Task: estimate the r²SCAN result for tetragonal Co₂PtSn [No. 119] (remark: the magnetic order is undecided).
Answer: magnetization M 0.00 Bohr magnetons per atom